Simulation summary

When Zn substituting for Al in TiNbGaAl (Pmmm) (1 in 8) is calculated with r2SCAN meta-GGA, the a-axis lattice constant is 3.902 Å, the b-axis lattice constant is 4.008 Å, the lattice parameter c is 4.082 Å, the mean dopant–neighbour distance over the 12 closest atoms is 2.821 Å and the change in average atomic volume is -0.263 %.
We ran r2SCAN meta-GGA on Pb_Ca in CuCaBN (P4/nmm) (1 in 8) and found that its a-axis lattice constant is 3.547 Å, its lattice parameter c is 7.975 Å, its mean dopant–neighbour distance over the 5 closest atoms is 2.657 Å and its change in average atomic volume is 2.803 %.
We ran r2SCAN meta-GGA on intermetallic Ti8Nb (I4/mmm) and found that its a-axis lattice constant is 8.771 Å, its lattice parameter c is 4.076 Å, its volumetric mass density is 5.040 g/cm³, its mean distance to the closest neighbouring atom is 2.876 Å and its shortest interatomic distance d_min is 2.863 Å.
When titanium iron sulfide (Ti3FeS6) (P-31c) is calculated with r2SCAN meta-GGA, the a-axis lattice constant is 6.010 Å and the lattice parameter c is 11.49 Å.